| Compound | Symmetry | Case | Functional | Remark | Result |
|---|---|---|---|---|---|
| Sn2SbSe4 | Fdd2 | - | r2SCAN+rVV10 | doubtful: it includes the strain energy of another functional's geometry | ΔHf -0.33 eV atom⁻¹ |
| (110) CrMn2Al surface | P4/mmm | 6.0 Å thick film | PBEsol | doubtful | E_vac − EF 4.90 eV |
| (100) ThCrS3 surface | Pnma | 3.5 Å thick film | r²SCAN | not the ground state | calculated band-gap energy 1.55 eV |
| Zn2SnSe4 | P-42m | - | HSE06 | - | calculated largest energy gap near the Fermi level 1.374 eV; calculated electronic gap between occupied and empty levels 1.374 eV |